Relaxed structures from a DFT study of Ga on P's site at the B core of the 30° Shockley partial in BP (F-43m)

They can include metastable forms and reference structures, such as a clean host or a free molecule. Learned potentials proposed many of the starting structures, and made any amorphous part.

The defect in the dipole's cell (B288GaP287, charge -2), relaxed in r2SCAN:
576
Lattice="17.1489 -15.7539 0.7958 16.2748 15.7539 -0.6512 0 0 12.8304" pbc="T T T"
P 10.003 7.537 -0.247
B 11.876 8.189 -0.154
B 22.994 8.188 -0.196
P 13.769 4.907 -0.102
P 19.334 4.908 -0.083
B 15.624 5.56 -0.081
B 21.171 5.572 -0.126
P 15.606 7.524 -0.093
P 21.154 7.524 -0.135
B 17.46 8.175 -0.089
P 17.465 10.138 -0.067
P 11.888 10.167 -0.133
B 13.767 10.805 -0.074
B 19.317 10.789 -0.086
P 17.544 2.286 -0.015
B 13.817 2.942 -0.049
B 19.378 2.948 -0.04
P 13.815 12.774 -0.01
P 19.342 12.752 -0.034
B 15.689 13.426 0.013
P 10.333 -0.369 0.145
P 15.792 -0.335 0.084
B 12.126 0.312 0.074
B 17.621 0.322 0.064
B 10.366 -2.346 0.242
B 21.483 -2.282 0.21
P 23.44 -5.561 0.363
B 8.578 -5.028 0.378
P 8.58 -3.117 0.374
Ga 25.304 -2.846 0.37
P 6.719 -5.631 0.469
B 25.291 -4.968 0.458
B 4.906 -2.35 0.573
P 4.956 -0.355 0.705
B 27.317 -2.222 0.763
B 3.175 0.33 0.788
P 32.963 -0.34 0.927
B 31.148 0.331 0.971
P 3.361 2.308 0.958
B 5.262 2.951 1.032
P 27.386 -0.291 1.112
P 5.303 4.921 1.101
B 27.598 3.021 1.231
P 27.617 4.96 1.258
B 7.186 5.552 1.256
B 9.079 8.203 1.338
P 9.143 2.239 1.43
P 25.767 2.381 1.414
P 10.961 4.899 1.424
B 23.933 5.606 1.374
P 23.923 7.545 1.38
B 11.002 2.927 1.489
B 22.141 2.968 1.503
P 16.559 4.904 1.532
P 22.104 4.924 1.465
B 12.824 5.56 1.483
B 18.404 5.559 1.521
P 12.811 7.532 1.466
P 18.385 7.519 1.51
B 14.676 8.18 1.507
B 20.231 8.172 1.481
P 14.687 10.149 1.53
P 20.23 10.127 1.499
B 16.55 10.799 1.547
P 7.673 -0.543 1.6
B 20.406 0.331 1.639
P 14.762 2.285 1.58
P 20.317 2.294 1.563
B 16.605 2.942 1.577
P 16.592 12.765 1.605
B 18.448 13.422 1.597
B 16.82 -12.773 1.747
P 13.025 -0.345 1.711
P 18.576 -0.331 1.671
P 24.073 -0.297 1.683
B 9.383 0.29 1.715
B 14.855 0.322 1.679
P 14.964 -13.437 1.755
P 16.866 -10.809 1.806
B 18.726 -10.155 1.823
P 18.747 -8.186 1.848
B 15.034 -7.531 1.843
P 15.022 -5.572 1.832
B 16.866 -4.915 1.821
P 11.288 -2.982 1.847
P 16.824 -2.951 1.774
B 13.112 -2.308 1.787
B 18.666 -2.296 1.771
B 13.184 -10.141 1.855
P 13.19 -8.188 1.872
B 20.608 -7.534 1.887
P 20.612 -5.559 1.87
B 11.319 -4.941 1.886
B 22.473 -4.896 1.924
P 22.451 -2.916 1.876
P 24.354 -8.211 2.028
B 9.497 -7.565 1.969
P 9.49 -5.624 1.975
B 7.649 -2.439 1.965
B 24.24 -2.202 2.004
B 25.766 0.521 1.989
P 26.224 -5.565 2.081
B 5.798 -4.983 2.096
P 5.811 -3.039 2.128
B 28.111 -4.92 2.252
P 28.179 -2.941 2.319
B 6.027 0.294 2.28
B 30.072 -2.323 2.417
P 2.265 -0.344 2.375
B 0.449 0.329 2.42
P 30.246 -0.337 2.567
B 28.476 0.354 2.639
P 6.213 2.258 2.628
P 28.516 2.336 2.781
B 8.13 2.867 2.941
P 8.132 4.869 2.904
B 26.698 5.615 2.883
B 24.838 3.112 2.977
P 24.839 5.011 2.972
B 10.008 5.542 2.998
P 10.006 7.528 2.964
B 23 8.18 3.012
P 11.96 2.273 3.141
P 23.049 2.341 3.117
P 13.766 4.905 3.106
P 19.339 4.907 3.124
B 15.622 5.559 3.126
B 21.177 5.57 3.081
P 15.606 7.524 3.114
P 21.157 7.523 3.072
B 11.876 8.188 3.057
B 17.461 8.176 3.118
P 17.469 10.14 3.139
P 11.886 10.169 3.072
B 13.766 10.805 3.139
B 19.323 10.793 3.121
B 23.086 0.374 3.212
P 17.549 2.287 3.191
B 13.812 2.939 3.161
B 19.384 2.946 3.165
P 13.824 12.774 3.209
P 19.359 12.757 3.171
B 15.691 13.427 3.233
P 17.724 -13.439 3.34
P 15.807 -0.334 3.288
P 21.305 -0.319 3.277
B 12.067 0.311 3.302
B 17.638 0.323 3.267
B 14.074 -12.758 3.387
B 19.597 -12.777 3.365
P 14.102 -10.801 3.438
P 19.649 -10.811 3.428
B 15.95 -10.147 3.421
P 15.962 -8.185 3.443
B 17.813 -7.532 3.447
P 17.804 -5.568 3.434
B 14.09 -4.921 3.436
P 14.05 -2.961 3.392
P 19.605 -2.947 3.406
B 15.883 -2.298 3.367
B 21.442 -2.288 3.417
P 10.233 -0.376 3.374
B 21.523 -10.165 3.488
P 10.426 -8.203 3.548
P 21.547 -8.188 3.507
B 12.265 -7.538 3.487
P 12.253 -5.585 3.478
B 19.655 -4.913 3.453
B 10.351 -2.332 3.453
B 23.418 -7.536 3.598
P 23.425 -5.545 3.561
B 8.553 -4.964 3.592
B 25.297 -4.863 3.64
P 8.54 -3.003 3.589
P 25.285 -2.857 3.586
P 6.717 -5.626 3.677
B 4.939 -2.352 3.779
B 27.233 -2.266 3.909
P 5.077 -0.373 3.887
B 25.8 0.528 3.872
B 3.247 0.321 3.967
P 27.481 -0.297 4.185
P 32.945 -0.338 4.16
B 31.127 0.333 4.207
P 3.375 2.303 4.157
B 5.27 2.943 4.229
P 5.309 4.919 4.304
B 27.613 3.03 4.409
P 25.791 2.385 4.476
P 27.622 4.966 4.458
B 7.19 5.55 4.461
B 9.07 8.213 4.53
P 9.118 2.229 4.647
P 10.957 4.89 4.635
B 23.932 5.609 4.607
P 23.923 7.547 4.605
B 10.991 2.916 4.701
B 22.134 2.976 4.724
P 16.559 4.904 4.738
P 22.1 4.929 4.684
B 12.822 5.556 4.691
B 18.404 5.559 4.727
P 12.811 7.529 4.674
P 18.385 7.518 4.717
B 14.677 8.177 4.715
B 20.229 8.172 4.688
P 14.689 10.145 4.737
P 20.228 10.124 4.708
P 24.177 -0.274 4.753
P 14.765 2.285 4.784
P 20.313 2.295 4.78
B 16.606 2.942 4.782
B 16.553 10.797 4.754
P 16.601 12.763 4.812
B 18.458 13.422 4.801
P 13.042 -0.345 4.899
P 18.564 -0.331 4.896
B 14.864 0.321 4.873
B 20.388 0.33 4.868
P 14.961 -13.435 4.97
B 16.819 -12.771 4.961
P 16.865 -10.807 5.016
B 18.726 -10.153 5.033
P 15.02 -5.571 5.041
B 16.863 -4.915 5.03
P 11.291 -2.983 5.047
P 16.816 -2.952 4.987
B 13.114 -2.309 4.989
B 18.653 -2.297 4.984
B 9.274 0.278 4.983
B 13.187 -10.138 5.059
P 13.191 -8.186 5.079
P 18.746 -8.185 5.055
B 15.034 -7.53 5.051
B 20.609 -7.532 5.095
P 20.607 -5.559 5.077
B 11.321 -4.941 5.088
B 22.47 -4.897 5.133
P 22.443 -2.92 5.06
B 24.319 -2.235 5.115
P 24.354 -8.209 5.235
B 9.497 -7.566 5.165
P 9.492 -5.626 5.163
P 26.226 -5.543 5.298
B 5.794 -4.988 5.308
B 7.624 -2.432 5.262
P 5.799 -3.046 5.353
B 28.109 -4.915 5.464
P 28.139 -2.936 5.533
B 30.042 -2.311 5.611
P 2.296 -0.345 5.562
B 0.479 0.33 5.611
B 5.913 0.312 5.552
P 7.614 -0.539 5.663
P 30.157 -0.326 5.796
P 6.188 2.271 5.85
B 28.312 0.357 5.875
P 28.466 2.335 5.99
P 8.127 4.874 6.114
B 26.702 5.606 6.09
B 8.12 2.876 6.152
B 24.9 2.962 6.176
P 24.87 4.932 6.175
B 10.004 5.548 6.201
P 10.002 7.54 6.169
B 22.994 8.188 6.219
P 11.97 2.271 6.344
P 23.08 2.313 6.312
P 13.769 4.906 6.314
P 19.333 4.909 6.332
B 15.624 5.559 6.334
B 21.169 5.577 6.29
P 15.607 7.523 6.322
P 21.153 7.527 6.281
B 11.876 8.189 6.261
B 17.461 8.174 6.326
P 17.467 10.137 6.348
P 11.888 10.167 6.282
B 13.767 10.805 6.341
B 19.318 10.789 6.33
B 23.229 0.356 6.392
P 17.542 2.287 6.4
B 13.817 2.941 6.366
B 19.376 2.948 6.374
P 13.813 12.774 6.406
P 19.347 12.752 6.381
B 15.69 13.428 6.429
P 17.734 -13.439 6.544
P 15.789 -0.335 6.499
P 21.377 -0.32 6.464
B 12.126 0.309 6.489
B 17.617 0.323 6.478
B 14.05 -12.77 6.597
B 19.606 -12.779 6.567
P 14.092 -10.806 6.647
P 19.653 -10.812 6.633
B 15.945 -10.151 6.629
P 17.804 -5.567 6.642
B 14.085 -4.921 6.644
P 14.041 -2.96 6.602
P 19.616 -2.945 6.605
B 15.872 -2.299 6.576
B 21.47 -2.285 6.622
P 10.333 -0.37 6.56
B 21.526 -10.168 6.694
P 15.959 -8.187 6.651
P 21.547 -8.19 6.715
B 12.262 -7.54 6.695
B 17.812 -7.532 6.655
P 12.248 -5.585 6.687
B 19.657 -4.912 6.661
B 10.366 -2.346 6.657
P 10.421 -8.201 6.756
B 23.418 -7.538 6.807
P 23.42 -5.546 6.775
B 8.578 -5.028 6.794
P 8.58 -3.117 6.789
P 25.289 -2.86 6.815
P 6.719 -5.631 6.884
B 25.293 -4.865 6.864
B 4.909 -2.35 6.988
B 27.21 -2.258 7.147
P 4.958 -0.355 7.121
B 3.177 0.331 7.204
P 32.964 -0.338 7.343
B 31.147 0.332 7.388
P 3.363 2.309 7.374
B 5.263 2.951 7.447
P 27.365 -0.287 7.509
P 5.304 4.923 7.517
B 27.598 3.021 7.646
P 27.617 4.961 7.674
B 7.187 5.552 7.671
B 9.071 8.212 7.74
P 9.143 2.238 7.845
P 25.765 2.392 7.826
P 10.963 4.895 7.837
B 23.933 5.607 7.789
P 23.922 7.546 7.796
B 11.003 2.924 7.901
B 22.138 2.973 7.915
P 16.559 4.904 7.947
P 22.102 4.928 7.878
B 12.824 5.56 7.897
B 18.404 5.559 7.936
P 12.811 7.533 7.882
P 18.385 7.519 7.926
B 14.676 8.18 7.921
B 20.231 8.174 7.897
P 14.686 10.148 7.946
P 20.231 10.127 7.915
P 7.673 -0.544 8.015
P 14.762 2.285 7.996
P 20.315 2.295 7.977
B 16.605 2.942 7.993
B 16.551 10.799 7.961
P 16.596 12.765 8.018
B 18.452 13.422 8.009
P 13.025 -0.346 8.127
P 18.572 -0.331 8.083
P 24.07 -0.278 8.078
B 9.383 0.289 8.13
B 14.854 0.321 8.095
B 20.401 0.331 8.052
P 14.964 -13.437 8.171
B 16.821 -12.773 8.163
P 16.866 -10.809 8.222
B 18.727 -10.155 8.239
P 15.02 -5.572 8.247
B 16.864 -4.916 8.237
P 16.818 -2.952 8.187
B 13.11 -2.309 8.204
B 18.657 -2.297 8.183
B 13.184 -10.142 8.27
P 13.189 -8.188 8.287
P 18.745 -8.187 8.263
B 15.033 -7.532 8.259
B 20.608 -7.535 8.304
P 20.603 -5.563 8.286
B 11.319 -4.941 8.302
B 22.464 -4.902 8.345
P 11.288 -2.982 8.264
P 22.43 -2.927 8.276
B 24.292 -2.242 8.326
P 24.353 -8.208 8.446
B 9.497 -7.565 8.384
P 9.49 -5.624 8.39
B 7.649 -2.439 8.381
B 25.758 0.534 8.402
P 26.227 -5.546 8.521
B 5.799 -4.983 8.511
P 5.812 -3.039 8.544
B 28.113 -4.921 8.673
P 28.147 -2.948 8.748
B 6.028 0.294 8.695
B 30.055 -2.318 8.814
P 2.266 -0.344 8.79
B 0.449 0.329 8.836
P 30.239 -0.337 8.98
P 6.213 2.258 9.043
B 28.457 0.331 9.061
P 28.508 2.327 9.196
P 8.132 4.869 9.319
B 26.697 5.615 9.299
B 8.13 2.867 9.355
B 24.836 3.112 9.393
P 24.838 5.012 9.388
B 10.009 5.54 9.402
P 10.006 7.526 9.374
B 23 8.179 9.428
P 23.048 2.337 9.519
P 13.766 4.906 9.522
P 19.339 4.906 9.539
B 15.622 5.559 9.541
B 21.177 5.569 9.497
P 15.606 7.524 9.529
P 21.157 7.523 9.488
B 11.875 8.19 9.47
B 17.461 8.176 9.533
P 11.883 10.172 9.5
B 19.322 10.793 9.536
B 23.081 0.373 9.62
P 11.96 2.273 9.555
P 17.549 2.287 9.607
B 13.812 2.939 9.576
B 19.384 2.946 9.581
P 17.469 10.14 9.554
B 13.764 10.806 9.551
P 13.82 12.774 9.614
P 19.358 12.757 9.585
B 15.69 13.426 9.634
P 15.807 -0.334 9.703
P 21.3 -0.317 9.689
B 12.067 0.311 9.718
B 17.639 0.323 9.683
P 17.724 -13.439 9.755
B 14.069 -12.765 9.802
B 19.598 -12.777 9.78
P 19.649 -10.811 9.844
B 15.948 -10.15 9.836
P 14.05 -2.961 9.808
P 19.604 -2.948 9.808
B 15.883 -2.298 9.783
B 21.44 -2.286 9.832
P 10.232 -0.376 9.79
P 14.099 -10.804 9.854
B 21.523 -10.166 9.904
P 15.96 -8.187 9.858
P 21.546 -8.189 9.924
B 12.265 -7.538 9.903
B 17.812 -7.533 9.862
P 12.253 -5.585 9.894
P 17.803 -5.568 9.85
B 14.089 -4.921 9.852
B 19.655 -4.914 9.871
B 10.351 -2.332 9.869
P 10.426 -8.203 9.963
B 23.417 -7.536 10.016
P 23.422 -5.545 9.987
B 8.553 -4.964 10.007
P 8.54 -3.003 10.005
P 25.278 -2.859 10.021
P 6.717 -5.626 10.093
B 25.293 -4.864 10.081
B 4.939 -2.352 10.194
B 27.223 -2.271 10.35
P 5.076 -0.373 10.302
B 25.786 0.525 10.29
B 3.247 0.32 10.382
P 27.464 -0.305 10.616
P 32.941 -0.34 10.571
B 31.121 0.331 10.624
P 3.374 2.302 10.573
B 5.269 2.942 10.643
P 5.308 4.917 10.719
B 27.61 3.027 10.825
P 25.787 2.382 10.892
P 27.621 4.964 10.873
B 7.189 5.551 10.875
B 9.079 8.203 10.931
P 10.956 4.893 11.047
B 23.933 5.607 11.023
P 23.923 7.546 11.02
P 9.117 2.23 11.061
B 10.99 2.919 11.114
B 22.138 2.966 11.138
P 22.102 4.923 11.097
B 12.821 5.557 11.105
B 18.405 5.559 11.142
P 12.81 7.53 11.089
P 18.384 7.518 11.132
B 14.676 8.178 11.129
B 20.229 8.171 11.104
P 20.227 10.124 11.123
P 24.151 -0.272 11.151
P 14.765 2.286 11.2
P 20.314 2.293 11.195
B 16.607 2.942 11.198
P 16.559 4.905 11.153
P 14.688 10.147 11.152
B 16.552 10.797 11.168
P 16.595 12.764 11.223
B 18.454 13.422 11.214
P 13.043 -0.344 11.315
P 18.567 -0.331 11.311
B 14.865 0.322 11.289
B 20.39 0.33 11.286
P 14.958 -13.437 11.386
B 16.817 -12.773 11.376
P 16.864 -10.808 11.431
B 18.725 -10.153 11.448
B 16.865 -4.915 11.446
P 16.823 -2.952 11.4
B 13.115 -2.308 11.405
B 18.665 -2.296 11.398
B 9.274 0.278 11.399
B 13.186 -10.14 11.475
P 13.191 -8.187 11.495
P 18.746 -8.185 11.471
B 15.035 -7.531 11.467
B 20.608 -7.532 11.512
P 15.021 -5.571 11.456
P 20.614 -5.556 11.495
B 11.321 -4.941 11.503
P 11.292 -2.983 11.463
P 22.443 -2.904 11.46
B 24.247 -2.182 11.453
B 9.497 -7.566 11.581
P 9.492 -5.626 11.578
B 22.478 -4.889 11.556
P 24.354 -8.21 11.653
P 26.22 -5.562 11.741
B 5.793 -4.988 11.723
B 7.623 -2.432 11.678
P 5.798 -3.047 11.769
B 28.101 -4.909 11.89
P 28.147 -2.923 11.982
B 30.053 -2.317 12.011
P 2.294 -0.345 11.975
B 0.476 0.328 12.025
B 5.912 0.312 11.967
P 7.612 -0.539 12.079
P 30.153 -0.332 12.211
B 28.307 0.358 12.301
P 6.188 2.271 12.265
P 28.465 2.333 12.406
P 8.127 4.875 12.529
B 26.702 5.604 12.505
B 8.12 2.877 12.568
B 24.9 2.957 12.595
P 24.871 4.928 12.591
B 10.005 5.548 12.616
P 23.082 2.304 12.731
B 23.231 0.349 12.814
P 11.969 2.275 12.759
P 21.381 -0.322 12.883
P 17.732 -13.442 12.958
B 14.049 -12.769 13.012
B 19.602 -12.782 12.982
P 19.65 -10.817 13.048
B 15.945 -10.151 13.044
P 14.045 -2.96 13.017
P 19.629 -2.943 13.023
B 15.878 -2.299 12.991
P 14.092 -10.807 13.062
B 21.519 -10.175 13.109
P 15.961 -8.187 13.066
P 21.543 -8.201 13.129
B 12.262 -7.54 13.111
B 17.814 -7.531 13.07
P 12.248 -5.585 13.102
P 17.808 -5.566 13.057
B 14.086 -4.921 13.06
B 19.662 -4.91 13.078
P 10.421 -8.202 13.171
B 23.399 -7.546 13.22
